[r²SCAN+U shifted to the HSE06 gap] Cu3Co3Te2O12 (space group I213): refractive index in the long-wavelength limit = 2.09, ε_inf = 4.38, optical constant n at 589 nm = 2.19, Abbe value = 10, photon energy at which the direct absorption coefficient reaches 1 μm⁻¹ = 2.86 eV, theoretical onset–gap separation (E_onset − E_gap) = 0.25 eV